Simulation summary

Hf6NiAlSb in P-62c, (21-30)-oriented surface, spin-unpolarized / r²SCAN / surface energy: 1.99 J/m2
Zr3Re3OsBe2 in P4_322, (113)-oriented surface / r²SCAN / surface energy: 2.70 J/m2
RbScSiO4 in I-4, (101) surface / r²SCAN / surface energy: 0.72 J/m2
antiperovskite Mg3PN, (310)-oriented surface / r²SCAN / surface energy: 1.34 J/m2